{"formula": "AlSbO4", "sg": "#65", "xc": "HSE12", "highest zone-centre vibration of the computed cell [cm⁻¹]": 842.3}
{"formula": "GdGeO", "sg": "C2/m", "case": "on the lattice of GdSiO", "xc": "r2SCAN meta-GGA", "highest zone-centre vibration of the computed cell [cm⁻¹]": 501.0, "largest spin moment on one atom [μB]": 6.905}
{"formula": "CsTlPdS2 (cesium thallium palladium sulfide)", "sg": "#8", "xc": "r2SCAN meta-GGA", "highest zone-centre vibration of the computed cell [cm⁻¹]": 318.7}
{"formula": "Zn2Mg2S3Se", "sg": "#35", "xc": "PET-OMAD-S (machine-learned potential)", "highest zone-centre vibration of the computed cell [cm⁻¹]": 342.6}
{"formula": "PtPd3Mn4 intermetallic", "sg": "#139", "case": "uniaxial ε_[100] = -3.6%, ε_⊥ = 0", "xc": "SevenNet-0 (machine-learned potential)", "highest zone-centre vibration of the computed cell [cm⁻¹]": 238.1, "energy relative to the unstrained cell [meV/atom]": 13.36, "uniaxial stress, positive in tension [GPa]": -8.132}
{"formula": "2H-SiGe", "xc": "GFN1-xTB (tight binding)", "highest zone-centre vibration of the computed cell [cm⁻¹]": 333.0}
{"formula": "CsKAuCl (cesium potassium gold chloride)", "sg": "#160", "xc": "r2SCAN meta-GGA", "highest zone-centre vibration of the computed cell [cm⁻¹]": 128.9}
{"formula": "La6FeRuBi2 intermetallic", "sg": "#160", "xc": "PET-OMat-S (machine-learned potential)", "highest zone-centre vibration of the computed cell [cm⁻¹]": 186.9}
{"formula": "Zr4Zn3AgIn4", "sg": "Imm2", "xc": "PET-MAD-S 1.6 (machine-learned potential)", "highest zone-centre vibration of the computed cell [cm⁻¹]": 212.6}
{"formula": "Ti2Zr2N (titanium zirconium nitride)", "sg": "#123", "xc": "PET-MAD-S 1.6 (machine-learned potential)", "highest zone-centre vibration of the computed cell [cm⁻¹]": 541.1}
{"formula": "Sn2Ag4S2TeSe3", "sg": "#1", "xc": "r2SCAN meta-GGA", "highest zone-centre vibration of the computed cell [cm⁻¹]": 291.3, "energy of mixing from Ag2SnSSe2 and Ag2SnSTe2 in the Cmc21 structure [meV/atom]": 2.238}
{"formula": "ZnSb2S", "sg": "R3m", "xc": "PET-MAD-S 1.6+D3(BJ) (machine-learned potential)", "highest zone-centre vibration of the computed cell [cm⁻¹]": 340.6}
{"formula": "Si", "sg": "#65", "xc": "MACE-MPA-0 (machine-learned potential)", "highest zone-centre vibration of the computed cell [cm⁻¹]": 298.1}
{"formula": "Te2O2SeS", "sg": "#6", "xc": "r2SCAN+D3(BJ)", "highest zone-centre vibration of the computed cell [cm⁻¹]": 621.2}
{"formula": "SrLuCuS3 (strontium lutetium copper sulfide)", "sg": "#63", "xc": "PET-OMAD-S (machine-learned potential)", "highest zone-centre vibration of the computed cell [cm⁻¹]": 293.3}
{"formula": "Hg2Mg2Te3Se", "sg": "#42", "xc": "HSE06 hybrid DFT", "highest zone-centre vibration of the computed cell [cm⁻¹]": 269.0, "energy of mixing from MgHgTe2 and MgHgSe2 in the P-4m2 structure [meV/atom]": 6.513}
{"formula": "BaSb2O6", "sg": "C2/m", "xc": "r2SCAN+D3(BJ)", "highest zone-centre vibration of the computed cell [cm⁻¹]": 784.3}
{"formula": "Ba2SrZr3O9", "sg": "P63/mmc", "xc": "HSE06 hybrid DFT", "highest zone-centre vibration of the computed cell [cm⁻¹]": 849.9}
{"formula": "K3CsSSe", "sg": "#160", "xc": "r2SCAN meta-GGA", "highest zone-centre vibration of the computed cell [cm⁻¹]": 188.6, "energy of mixing from Cs4SSe and K4SSe in the R-3m structure [meV/atom]": 22.48}
{"formula": "Te4O4Se3S", "sg": "#8", "xc": "MACE-MPA-0+D3(BJ) (machine-learned potential)", "highest zone-centre vibration of the computed cell [cm⁻¹]": 564.0, "energy of mixing from TeOSe and TeOS in the P21/m structure [meV/atom]": -2.454}
{"formula": "HfAg2Br2Cl4", "sg": "#12", "xc": "r2SCAN+D3(BJ)", "highest zone-centre vibration of the computed cell [cm⁻¹]": 301.6, "energy of mixing from Ag2HfCl6 and Ag2HfBr6 in the P-31m structure [meV/atom]": -1.366}
{"formula": "NbOI2", "sg": "C2/m", "xc": "r2SCAN+D3(BJ)", "highest zone-centre vibration of the computed cell [cm⁻¹]": 264.1}
{"formula": "Be4ZnCdSe6 (beryllium zinc cadmium selenide)", "sg": "#1", "xc": "HSE06 hybrid DFT", "highest zone-centre vibration of the computed cell [cm⁻¹]": 524.7, "energy of mixing from Be2ZnSe3 and Be2CdSe3 in the Cc structure [meV/atom]": 4.821}
{"formula": "Zr2TaNbO8F2", "sg": "P2", "xc": "HSE06 hybrid DFT", "highest zone-centre vibration of the computed cell [cm⁻¹]": 916.9, "energy of mixing from ZrNbO4F and ZrTaO4F in the P2221 structure [meV/atom]": 0.402}
{"formula": "Ti4CuZn intermetallic", "sg": "#123", "xc": "PET-OMat-S (machine-learned potential)", "highest zone-centre vibration of the computed cell [cm⁻¹]": 278.6}
{"formula": "Al3W3Nb2TaTi3", "sg": "#44", "xc": "GGA-PBEsol", "remark": "doubtful: differences from other cells or methods may come from unequal k-meshes, smearings or other settings", "highest zone-centre vibration of the computed cell [cm⁻¹]": 341.6}
{"formula": "HfAg2Cs2Se2S2", "sg": "#5", "xc": "HSE06 hybrid DFT", "highest zone-centre vibration of the computed cell [cm⁻¹]": 360.7, "energy of mixing from Cs2Ag2HfSe4 and Cs2Ag2HfS4 in the C222 structure [meV/atom]": 0.595}
{"formula": "NiPd4Bi intermetallic", "sg": "#12", "xc": "MACE-MPA-0 (machine-learned potential)", "highest zone-centre vibration of the computed cell [cm⁻¹]": 192.4}
{"formula": "K5Li3O4 (potassium lithium oxide)", "sg": "#215", "xc": "MACE-MPA-0 (machine-learned potential)", "highest zone-centre vibration of the computed cell [cm⁻¹]": 361.6}
{"formula": "Mg4Ra2Se5S", "sg": "#5", "xc": "HSE06 hybrid DFT", "highest zone-centre vibration of the computed cell [cm⁻¹]": 297.0, "energy of mixing from RaMg2S3 and RaMg2Se3 in the Immm structure [meV/atom]": 1.812}
{"formula": "SrBaNaO6I", "sg": "#216", "xc": "HSE06 hybrid DFT", "highest zone-centre vibration of the computed cell [cm⁻¹]": 770.8}
{"formula": "SrIBr", "sg": "#62", "xc": "GGA-PBEsol", "highest zone-centre vibration of the computed cell [cm⁻¹]": 135.2}